According to harmonic transition-state theory on r2SCAN+rVV10//rev-vdW-DF2, the surface reaction CH3N(CH3)CHO(ads) + O(ads) → CH3N(CH3)CO(ads) + OH(ads) on Cu(111) (remark: the same calculation in rev-vdW-DF2 missed its lab check on barriers) has a log10 of the forward rate constant in s⁻¹ (200 °C, per site at unit coverages) of 6.1, a log10 of the forward rate constant in s⁻¹ (300 °C, per site at unit coverages) of 7.3, a log10 of the forward rate constant in s⁻¹ (400 °C, per site at unit coverages) of 8.1 and a log10 of the backward rate constant in s⁻¹ (300 °C, per site at unit coverages) of 4.3.
According to DFT (r2SCAN), an O atom (bonded to 4 In; 2.99 Å from the defect) at an O vacancy (charge +2; the missing O was bonded to 3 In; nearest metals In at 2.3 Å, In at 2.5 Å, In at 3.0 Å, In at 3.2 Å and In at 3.3 Å) in amorphous In-Ga-Zn oxide (In:Ga:Zn = 5:1:6) (remark: not checked against measurements; a learned potential made the glass; includes a lasting rearrangement of the glass; without the cell's charged background, about 0.2 eV higher per unit of positive charge; with the core hole its sign may differ) has an initial-state O 1s binding-energy shift (relative to its element's mean in the defect-free film) of 0.72 eV and an initial-state O 1s binding-energy shift (relative to the same atom without the defect) of 0.07 eV.
At the LDA on r2SCAN+rVV10 geometries level, a freestanding (101)-oriented HfO2 thin film 8 cation layers thick, cut from the ferroelectric orthorhombic Pca2_1 phase (polar axis [001], coverage of 2 H2O per 36 Å² on each face, with 1 H⁺ per 36 Å² shifted from the positive face to the negative face) (remark: not checked against measurements) shows a surface energy (mean of both faces, relative to the crystal and free H2O at 0 K) of 0.12 J/m², an energy relative to the bulk monoclinic (P21/c) phase and free H2O at 0 K of 82.1 meV per cation, an energy of the crystal that it was cut from relative to the bulk monoclinic (P21/c) phase of 48.6 meV per cation and an energy change from the bare film (per cell, taking up H2O, negative if favorable) of -9.487 eV.
According to r2SCAN+rVV10, the reaction PhSH → SPh* + H* (by S-H scission; PhSH = benzenethiol) on bare ruthenium(0001) (simulation cell cross-section 1.01 nm²) (remark: this method missed its lab check on barriers; the saddle may be that of another motion) has an activation barrier (from the adsorbed state) of 0.26 eV and a transition-state energy (relative to the separated reactants) of -3.39 eV.
According to r2SCAN+rVV10, the reaction P-O + NH3 → P-NH2 + H-O of one molecule with one P-O bond in BPSG with an atomic ratio B:P:Si = 3:2:14 (modeled as Si28B6P4O75) (encounter complex before reaction at one bond taken as typical, 1.56 Å long, attacked P 4-fold coordinated by O, leaving O attached to 1 P and 1 Si at 151° from the bond) (remark: the glass is a bond-switching model) has a Bader charge of the attacked P of 3.76 e, a Bader charge of the leaving O of -1.60 e, a Bader charge of the molecule's N of -1.19 e and a Bader charge of the transferred H of 0.39 e.
At the DFT (r2SCAN) level, a substitutional N dopant in diamond-cubic Ge (using measured cell parameters, net charge -1) (remark: such values missed their lab check; one k-point can split like atoms by about 0.3 eV) shows an initial-state Ge 2p binding-energy shift from the perfect crystal (mean over 3 atoms 1.9 Å from the defect's centre) of 0.29 eV, an initial-state Ge 2p binding-energy shift from the perfect crystal (one atom 3.1 Å from the defect's centre) of -0.98 eV, an initial-state Ge 2p binding-energy shift from the perfect crystal (mean over 2 atoms 3.3 Å from the defect's centre) of -0.28 eV, an initial-state Ge 2p binding-energy shift from the perfect crystal (one atom 3.4 Å from the defect's centre) of -0.28 eV, an initial-state Ge 2p binding-energy shift from the perfect crystal (mean over 6 atoms 3.9 Å from the defect's centre) of -0.05 eV and an initial-state Ge 2p binding-energy shift from the perfect crystal (mean over 2 atoms 4.0 Å from the defect's centre) of -0.21 eV.
At the DFT (r2SCAN) level, a Ga atom (bonded to 4 O; 3.45 Å from the defect) at interstitial H (charge -1; as a hydroxyl; nearest metals Ga at 2.3 Å, Ga at 2.8 Å, In at 2.9 Å, Zn at 2.9 Å and In at 3.3 Å) in non-crystalline In–Ga–Zn oxide with [In]:[Ga]:[Zn] = 2:2:1 (remark: not checked against measurements; a learned potential made the glass; metals trap two of the electrons, and in HSE06 such forms are almost never as stable as charge +1; includes a lasting rearrangement of the glass; without the cell's charged background, about 0.2 eV higher per unit of positive charge; with the core hole its sign may differ) shows an initial-state Ga 1s binding-energy shift (relative to its element's mean in the defect-free film) of 0.46 eV and an initial-state Ga 1s binding-energy shift (relative to the same atom without the defect) of 0.03 eV.
According to HSE06 on r2SCAN geometries, an In atom (neighbours O at 2.11, 2.16, 2.22 and 2.27 Å; nearest metal In at 3.14 Å; 2.07 Å from the defect) with the most spin in its sphere at an O vacancy (charge +1; the missing O was bonded to 2 In and 2 Zn; nearest metals In at 2.1 Å, Zn at 2.4 Å, In at 2.4 Å, Zn at 2.8 Å and Zn at 3.8 Å) in InGaZnO4 in the amorphous state (remark: not checked against measurements; a learned potential made the glass; it may ionize in a larger cell; this method's Ga and In couplings were 30 to 70% too small in two measured radicals; the isotropic part lacks core polarization; this form is never the stable one in HSE06) has an isotropic ¹¹⁵In hyperfine coupling of 4913 MHz, a principal ¹¹⁵In hyperfine value (smallest in size) of 4862 MHz, a principal ¹¹⁵In hyperfine value (middle in size) of 4866 MHz and a principal ¹¹⁵In hyperfine value (largest in size) of 5011 MHz.